* KAgIn2S4 [I-4]: r²SCAN+rVV10 net magnetization 0.00 Bohr magnetons per atom